We ran HSE06 at r2SCAN's lattice on N on O's site next to a vacancy of O in α-Al2O3 in R-3c (charge 0, C1 symmetry) and found that its mean N–Al distance (defect N to 4 Al neighbours) is 1.863 Å.